Simulation summary

DFT (r2SCAN) run on amorphous InGaZnO4, O atom (bonded to 2 In and 1 Ga; 2.57 Å from the defect) at interstitial H (charge -1; as H on metal; nearest metals In at 1.9 Å, In at 2.0 Å, Ga at 3.2 Å, Ga at 3.3 Å and Ga at 3.4 Å) (remark: such values missed their lab check; a learned potential made the glass; usually not the lowest form at this charge; includes a lasting rearrangement of the glass; the sign means little, as η is near 1) finished: ¹⁷O C_Q = -2.40 MHz, quadrupole asymmetry parameter η = 0.95